Calculated properties

When YPdCu4 (P-6m2) is calculated with r2SCAN (remark: metallic, and in good metals electrons carry most of the heat), the Pugh's ratio B/G is 2.84, the longitudinal sound velocity is 4.82 km s⁻¹, the shear sound velocity is 2.36 km s⁻¹, the average elastic wave velocity vm is 2.65 km s⁻¹, the ΘD is 318 K and the minimal lattice thermal conductivity (k_min) is 0.86 W/(m K).